formula  symmetry  method  mass density [g/cm³]  energy above the convex hull of competing phases [meV atom⁻¹]  atomization energy per atom [eV per atom]
cubic CoScTe  F-43m  DFT-r2SCAN  7.05  148  4.45